Simulation summary

According to AM05, Au2AgZn (P4/mmm, No. 123) (6 GPa) (remark: without LO-TO splitting) has a highest phonon wavenumber at q = 0 (without LO–TO splitting) of 198 cm-1.
According to PET-OMat-S (machine-learned potential), Ga3BP3As (Amm2, No. 38) (remark: without LO-TO splitting) has a highest phonon wavenumber at q = 0 (without LO–TO splitting) of 604 cm-1.
According to PET-OMat-S (machine-learned potential), Ti2CuGe (P4/mmm, No. 123) (-1% (001) biaxial strain) (remark: without LO-TO splitting) has a highest phonon wavenumber at q = 0 (without LO–TO splitting) of 320 cm-1.
At the PET-MAD-S 1.6 (machine-learned potential) level, ScPdPtSn (F-43m, No. 216) (remark: without LO-TO splitting) shows a highest phonon wavenumber at q = 0 (without LO–TO splitting) of 197 cm-1.